Relaxed structures from a DFT study of these cases:
- Sc in place of one Ni atom 1.4 Å below the Al-terminated NiAl(100) surface
- Sc in place of one Ni atom 4.3 Å below the Al-terminated NiAl(100) surface

They can include metastable forms, forms that only their symmetry keeps from distorting, and reference structures, such as a clean host or a free molecule. Many lattices were held, and may come from another functional. Learned potentials proposed many of the starting structures, and made any amorphous part.

A slab (40 Al, 31 Ni and 1 Sc atoms), relaxed in rev-vdW-DF2 with the first 24 atoms held:
72
Lattice="8.1419 0 0 0 8.1419 0 0 0 25" pbc="T T F"
Al 2.035 0 5.5
Al 6.106 0 5.5
Al 0 2.035 5.5
Al 4.071 2.035 5.5
Al 2.035 4.071 5.5
Al 6.106 4.071 5.5
Al 0 6.106 5.5
Al 4.071 6.106 5.5
Ni 0 0 6.939
Ni 4.071 0 6.939
Ni 2.035 2.035 6.939
Ni 6.106 2.035 6.939
Ni 0 4.071 6.939
Ni 4.071 4.071 6.939
Ni 2.035 6.106 6.939
Ni 6.106 6.106 6.939
Al 2.035 0 8.379
Al 6.106 0 8.379
Al 0 2.035 8.379
Al 4.071 2.035 8.379
Al 2.035 4.071 8.379
Al 6.106 4.071 8.379
Al 0 6.106 8.379
Al 4.071 6.106 8.379
Ni 4.071 0 9.842
Ni 2.033 2.038 9.827
Ni 6.109 2.038 9.826
Ni 0 4.071 9.841
Ni 2.033 6.104 9.827
Ni 6.109 6.104 9.827
Ni 0 0 9.852
Ni 4.071 4.071 9.852
Al 2.037 0.001 11.259
Al 6.105 0 11.259
Al 0 2.039 11.258
Al 4.07 2.034 11.259
Al 2.032 4.071 11.258
Al 6.11 4.071 11.258
Al 0 6.103 11.258
Al 4.072 6.108 11.259
Ni 0 0 12.688
Ni 4.072 0 12.691
Ni 2.036 2.035 12.674
Ni 6.105 2.035 12.67
Ni 0 4.071 12.727
Ni 4.071 4.071 12.688
Ni 2.037 6.108 12.67
Ni 6.106 6.108 12.673
Al 6.092 0.003 14.145
Al 4.074 2.021 14.145
Al 8.141 2.023 14.125
Al 2.049 4.072 14.123
Al 6.094 4.07 14.125
Al 0.002 6.119 14.123
Al 4.07 6.122 14.145
Al 2.052 8.14 14.145
Ni 4.07 4.072 15.436
Ni 0.001 8.139 15.436
Ni 4.072 0.001 15.582
Ni 1.975 2.098 15.712
Ni 6.179 2.108 15.733
Ni 1.965 6.036 15.728
Ni 6.169 6.046 15.712
Sc 0.002 4.074 16.106
Al 6.036 0.002 17.006
Al 4.073 1.964 17.006
Al 4.07 6.18 17.006
Al 2.109 8.141 17.006
Al 0.01 1.596 17.363
Al 2.478 4.065 17.369
Al 5.667 4.079 17.365
Al 8.137 6.548 17.37

A slab (40 Al, 31 Ni and 1 Sc atoms), relaxed in rev-vdW-DF2 with the first 24 atoms held:
72
Lattice="8.1419 0 0 0 8.1419 0 0 0 25" pbc="T T F"
Al 2.035 0 5.5
Al 6.106 0 5.5
Al 0 2.035 5.5
Al 4.071 2.035 5.5
Al 2.035 4.071 5.5
Al 6.106 4.071 5.5
Al 0 6.106 5.5
Al 4.071 6.106 5.5
Ni 0 0 6.939
Ni 4.071 0 6.939
Ni 2.035 2.035 6.939
Ni 6.106 2.035 6.939
Ni 0 4.071 6.939
Ni 4.071 4.071 6.939
Ni 2.035 6.106 6.939
Ni 6.106 6.106 6.939
Al 2.035 0 8.379
Al 6.106 0 8.379
Al 0 2.035 8.379
Al 4.071 2.035 8.379
Al 2.035 4.071 8.379
Al 6.106 4.071 8.379
Al 0 6.106 8.379
Al 4.071 6.106 8.379
Ni 4.063 0.002 9.838
Ni 2.029 2.028 9.846
Ni 6.107 2.036 9.827
Ni 0.008 4.067 9.833
Ni 4.079 4.069 9.836
Ni 2.034 6.108 9.828
Ni 6.115 6.11 9.835
Ni 8.134 0.001 9.858
Al 6.086 0.005 11.267
Al 4.065 2.031 11.259
Al 8.137 2.04 11.27
Al 2.049 4.064 11.252
Al 6.133 4.075 11.252
Al 0.006 6.096 11.267
Al 4.075 6.112 11.252
Al 2.025 8.138 11.273
Ni 2.056 2.057 12.717
Ni 6.063 2.067 12.688
Ni 0.056 4.078 12.73
Ni 4.106 4.082 12.66
Ni 2.065 6.068 12.673
Ni 6.093 6.093 12.689
Ni 4.051 8.13 12.701
Ni 8.095 8.127 12.676
Al 6.073 0.014 14.133
Al 8.102 2.034 14.078
Al 6.152 4.075 14.128
Al 8.127 6.103 14.137
Al 2.012 8.091 14.095
Al 4.087 2.097 14.182
Al 2.13 4.102 14.186
Al 4.062 6.044 14.185
Ni 1.954 1.967 15.443
Ni 8.12 0.057 15.477
Ni 4.022 8.129 15.507
Ni 6.141 6.141 15.618
Ni 1.803 6.203 15.745
Ni 6.209 2.018 15.755
Sc 0.186 3.97 16.247
Ni 2.973 4.058 16.536
Al 5.449 4.116 16.71
Al 4.026 1.929 16.964
Al 3.877 6.182 16.982
Al 2.03 0.102 17.057
Al 5.857 8.052 17.066
Al 8.006 6.536 17.317
Al 7.842 1.431 17.548
Al 1.877 2.624 18.154

A slab (40 Al, 31 Ni and 1 Sc atoms), relaxed in rev-vdW-DF2 with the first 24 atoms held:
72
Lattice="8.1419 0 0 0 8.1419 0 0 0 25" pbc="T T F"
Al 2.035 0 5.5
Al 6.106 0 5.5
Al 0 2.035 5.5
Al 4.071 2.035 5.5
Al 2.035 4.071 5.5
Al 6.106 4.071 5.5
Al 0 6.106 5.5
Al 4.071 6.106 5.5
Ni 0 0 6.939
Ni 4.071 0 6.939
Ni 2.035 2.035 6.939
Ni 6.106 2.035 6.939
Ni 0 4.071 6.939
Ni 4.071 4.071 6.939
Ni 2.035 6.106 6.939
Ni 6.106 6.106 6.939
Al 2.035 0 8.379
Al 6.106 0 8.379
Al 0 2.035 8.379
Al 4.071 2.035 8.379
Al 2.035 4.071 8.379
Al 6.106 4.071 8.379
Al 0 6.106 8.379
Al 4.071 6.106 8.379
Ni 2.027 2.032 9.835
Ni 6.108 2.034 9.828
Ni 4.064 4.072 9.837
Ni 8.134 4.074 9.832
Ni 2.035 6.106 9.826
Ni 6.113 6.113 9.846
Ni 4.079 8.14 9.837
Ni 0.008 -0.001 9.858
Al 6.118 0.003 11.273
Al 4.068 2.03 11.252
Al 8.136 2.046 11.268
Al 2.009 4.068 11.252
Al 6.093 4.077 11.255
Al 0.005 6.101 11.269
Al 4.078 6.111 11.259
Al 2.058 8.137 11.266
Ni 0.049 0.016 12.674
Ni 4.093 0.011 12.701
Ni 2.049 2.05 12.686
Ni 6.079 2.073 12.677
Ni 4.036 4.06 12.659
Ni 8.086 4.065 12.732
Ni 2.079 6.076 12.687
Ni 6.086 6.082 12.718
Al 6.134 0.047 14.095
Al 0.019 2.039 14.139
Al 1.992 4.068 14.127
Al 0.041 6.109 14.074
Al 2.068 8.13 14.132
Al 4.078 2.096 14.18
Al 6.008 4.038 14.192
Al 4.055 6.048 14.178
Ni 6.187 6.17 15.441
Ni 4.12 0.015 15.506
Ni 0.024 8.081 15.48
Ni 2.002 2.003 15.619
Ni 6.338 1.938 15.741
Ni 1.938 6.123 15.753
Sc 7.964 4.183 16.243
Ni 5.177 4.084 16.553
Al 2.703 4.026 16.709
Al 4.266 1.959 16.979
Al 4.118 6.214 16.962
Al 2.285 0.092 17.063
Al 6.116 8.04 17.053
Al 0.133 1.614 17.304
Al 0.307 6.717 17.559
Al 6.272 5.525 18.155

A slab (40 Al, 31 Ni and 1 Sc atoms), relaxed in rev-vdW-DF2 with the first 24 atoms held:
72
Lattice="8.1419 0 0 0 8.1419 0 0 0 25" pbc="T T F"
Al 2.035 0 5.5
Al 6.106 0 5.5
Al 0 2.035 5.5
Al 4.071 2.035 5.5
Al 2.035 4.071 5.5
Al 6.106 4.071 5.5
Al 0 6.106 5.5
Al 4.071 6.106 5.5
Ni 0 0 6.939
Ni 4.071 0 6.939
Ni 2.035 2.035 6.939
Ni 6.106 2.035 6.939
Ni 0 4.071 6.939
Ni 4.071 4.071 6.939
Ni 2.035 6.106 6.939
Ni 6.106 6.106 6.939
Al 2.035 0 8.379
Al 6.106 0 8.379
Al 0 2.035 8.379
Al 4.071 2.035 8.379
Al 2.035 4.071 8.379
Al 6.106 4.071 8.379
Al 0 6.106 8.379
Al 4.071 6.106 8.379
Ni 4.071 0 9.807
Ni 2.049 2.049 9.839
Ni 6.093 2.049 9.839
Ni 0 4.071 9.807
Ni 2.048 6.094 9.839
Ni 6.093 6.093 9.839
Ni 0 -0.001 9.914
Ni 4.071 4.071 9.859
Al 2.136 0.001 11.208
Al 6.007 0 11.209
Al 0 2.135 11.208
Al -0.001 6.005 11.209
Al 4.071 2.053 11.308
Al 2.052 4.072 11.308
Al 6.089 4.071 11.308
Al 4.07 6.09 11.308
Ni 4.071 0.002 12.707
Ni -0.001 4.069 12.707
Ni 1.996 1.997 12.774
Ni 6.148 1.995 12.776
Ni 4.071 4.071 12.763
Ni 1.994 6.148 12.777
Ni 6.145 6.145 12.775
Sc 0.001 -0.001 12.869
Al 4.073 2.052 14.244
Al 2.049 4.072 14.243
Al 6.092 4.069 14.244
Al 4.069 6.095 14.242
Al 2.264 0.008 14.37
Al 0.003 2.262 14.371
Al 8.136 5.877 14.368
Al 5.88 8.14 14.369
Ni 0.002 8.138 15.464
Ni 4.069 4.077 15.684
Ni 2.044 2.046 15.781
Ni 6.107 2.036 15.772
Ni 2.033 6.111 15.76
Ni 6.098 6.099 15.775
Ni 4.072 0.008 16.027
Ni 8.139 4.069 16.028
Al 1.944 0.001 17.176
Al 0.002 1.942 17.176
Al 4.076 2.095 17.166
Al 2.086 4.083 17.164
Al 6.051 4.069 17.165
Al 4.063 6.06 17.162
Al 8.141 6.198 17.175
Al 6.199 8.14 17.175
